Simulation summary

* polar orthorhombic ZrO2: PBEsol relative total energy (P21/c phase taken as zero) 17.61 meV/atom
* Sr2GeO4 (space group Ama2): PBEsol+D3(BJ) relative total energy (P21/c phase taken as zero) 57.45 meV/atom